First-principles data

Within r2SCAN, substitutional cadmium in diamond cubic elemental silicon in #227 (overall spin moment 2 μB when the defect charge is 0, 1 μB when it is -1) (remark: the spin is unsure; the carrier changes its orbital on the way; such barriers missed their lab check, and real ones can be far lower) is found to have a Marcus capture barrier (electron capture at charge 0) of 0.56 eV and a Marcus capture barrier (hole capture at charge -1) of 0.33 eV.